## Ca₃Sc₂O₆ [I4/mmm], at p = 6 GPa
LDA results
atomic volume: 12.6 Å3/atom